Simulation summary

Within r²SCAN+D3(BJ)-ATM, Hf4C2SbAs (P-6m2, #187) (remark: doubtful: it includes the strain energy of another functional's geometry) is found to have a formation energy of -1.02 eV/atom.
Rb4TiVF10 (C2/m, #12) was studied in DFT-PBEsol, where its formation energy equals -3.01 eV/atom.
Within OFR2, La2Al2SiGeO10 (C2, #5) is found to have a formation energy of -2.99 eV/atom.
In3GaP3Sb (Amm2, #38) was studied in mBEEF (remark: doubtful: it includes the strain energy of another functional's geometry), where its formation energy equals -0.27 eV/atom.